First-principles data

FeW$_{3}$ [Cmmm] by SevenNet-l3i5 (machine-learned potential) (remark: doubtful: it relaxed to a cell whose proportions differ from the given one's by over 8%) -> min. optical phonon freq. at Γ (imag. as negative) 63.73 cm^-1
AgLaPd$_{2}$Pt$_{2}$ [Imm2] by SevenNet-0 (machine-learned potential) -> formation energy per atom -0.65 eV per atom
BaOSeZn [P6$_{3}$mc] by SCAN+rVV10 -> formation energy per atom -1.98 eV per atom
ordered In$_{0.375}$Ga$_{0.625}$As [R3m] by GGA-PBEsol -> min. optical phonon freq. at Γ (imag. as negative) 25.86 cm^-1, lattice thermal conductivity at 300 K, averaged over x, y and z 13.74 W/m-K, phonon thermal conductivity κ$_{ph}$ in the plane normal to c at 300 K 15.03 W/m-K, lattice thermal conductivity κ$_{L}$ along c at 300 K 11.17 W/m-K, average lattice thermal conductivity of the isotopically pure crystal at 300 K 13.84 W/m-K
InLi$_{2}$Pt [P4/mmm] by HISS -> calculated energy band gap 0.00 eV
Cu$_{2}$GeO$_{6}$Sn [Pmm2] by LDA (remark: not the ground state; doubtful: it includes the strain energy of another functional's geometry) -> enthalpy of mixing ΔH$_{mix}$ from the Pmma end members CuGeO$_{3}$ and CuSnO$_{3}$ 51.61 meV per atom
Ge$_{3}$PbSiSn$_{7}$ [P3m1] by optPBE-vdW -> average volume per atom 32.8 Å^3/atom
Ag$_{2}$Br$_{6}$PbSn [Cm] by GGA-PBEsol -> transverse sound velocity v$_{t}$ of the polycrystalline aggregate 0.848 km/s, Debye temperature derived from elastic moduli 87.41 K
ILaN$_{2}$Th [P2$_{1}$/m] by GGA-PBEsol -> formation energy per atom -1.77 eV per atom
L21 Co$_{2}$MnSb, at a pressure of 6 GPa by r²SCAN+rVV10 -> net magnetic moment μ 1.50 μB per atom
Pd$_{3}$S$_{3}$Se$_{2}$Te [Cm], keeping the Pt$_{3}$TeS$_{3}$Se$_{2}$ lattice by HSE06+D3(BJ) -> electronic density of states near the Fermi level (within about 0.2 eV) 0.285 states/eV per atom
GaMnRh$_{2}$ [Fm$\bar{3}$m], ε_[001] = -0.75%, uniaxial by GGA-PBEsol (remark: without LO-TO splitting) -> maximum zone-center phonon frequency (no LO-TO splitting) 243 cm^-1
Sb2S2Se [R-3m], -2.25% biaxial strain in the (0001) plane, other dimensions held by r²SCAN+D3(BJ) -> min. optical phonon freq. at Γ (imag. as negative) 58.18 cm^-1
CuKTe [Cmcm] by HSE03 (remark: doubtful: it relaxed to a cell whose proportions differ from the given one's by over 8%) -> min. optical phonon freq. at Γ (imag. as negative) 26.92 cm^-1
NSnZr$_{2}$ [P6$_{3}$/mmc] by r²SCAN -> formation energy per atom -1.23 eV per atom
Pd$_{5}$Rh [P4/mmm], biaxially strained by -2% in the (100) plane by HSE06 -> min. optical phonon freq. at Γ (imag. as negative) 66.22 cm^-1
LaHf2In3 [P4/mmm] by GGA-PBEsol -> average volume per atom 23.7 Å^3/atom
CaIrO$_{6}$Rh [P312], keeping the BaIrRhO$_{6}$ lattice by HSE06 -> calculated energy band gap 0.00 eV
Rb4H2O2BrCl [Pm] by r²SCAN+D3(BJ)-ATM -> conduction-band effective mass 0.42 m₀
Al$_{4}$Cr [Im$\bar{3}$m] by MACE-MPA-0 (machine-learned potential) -> min. optical phonon freq. at Γ (imag. as negative) -92.13 cm^-1
Ba$_{2}$GeO$_{6}$Ti [Fm$\bar{3}$m] by rigid-ion Morse (force field) -> Hill shear modulus 91.49 GPa, aggregate Young's modulus Y (VRH) 233.8 GPa, elastic stiffness c11 236.7 GPa, elastic stiffness c12 144.3 GPa, elastic stiffness c44 144.2 GPa, Poisson's ratio (Voigt–Reuss–Hill average) 0.278
CsRbAgSb [Ama2], +3% biaxial strain in the (001) plane, other dimensions held by r²SCAN -> min. optical phonon freq. at Γ (imag. as negative) 29.25 cm^-1, ⟨ε$_{∞}$⟩ 5.932, long-wavelength refractive index n$_{∞}$ averaged over polarisation directions 2.436
Al$_{3}$Ta$_{2}$ [C2/m], keeping the V$_{2}$Al$_{3}$ lattice by r²SCAN -> average nearest-neighbor distance 2.613 Å, mean bond length between the Ta site and its 9 nearest neighbours 2.689 Å
AlInMgSe$_{4}$ [I$\bar{4}$], biaxially strained by +1.5% in the (110) plane by HSE06 -> calculated energy band gap 2.76 eV
NOP [P$\bar{4}$] by PET-OMat-S (machine-learned potential) -> average volume per atom 13.1 Å^3/atom
Cl$_{6}$CsLiTe [P312], at a pressure of 6 GPa by HSE06 -> calculated smallest direct gap 3.129 eV
Fe$_{3}$Rh [Pm$\bar{3}$m] by r²SCAN (remark: not the ground state) -> net magnetic moment μ 2.49 μB per atom; vs observed: Fe0.75Rh0.25 (alloy): saturation moment per atom 2.39 μB (0 K)
CdSb$_{2}$Sr$_{2}$ [Cmc2$_{1}$], ε_[001] = +1%, uniaxial by GGA-PBEsol (remark: without LO-TO splitting) -> maximum zone-center phonon frequency (no LO-TO splitting) 152 cm^-1
AlLa$_{2}$Si$_{2}$ [Immm] by r²SCAN+rVV10 -> formation energy per atom -0.70 eV per atom
LiSnAs [R-3m], -3% biaxial strain in the (10-10) plane, other dimensions held by SOGGA -> min. optical phonon freq. at Γ (imag. as negative) 73.87 cm^-1
Co$_{4}$Rh [I4/m] by PBEsol+SOC -> electronic density of states near the Fermi level (within about 0.2 eV) 1.265 states/eV per atom, maximum local spin moment 1.742 μ_B, max. abs. orbital moment on a single atom 0.081 μ_B
Al$_{2}$Ru$_{3}$W [P4/mmm], biaxially strained by -1% in the (100) plane by r²SCAN+SOC -> electronic density of states near the Fermi level (within about 0.2 eV) 0.467 states/eV per atom, mean in-plane normal stress in the tension-positive convention -3.910 GPa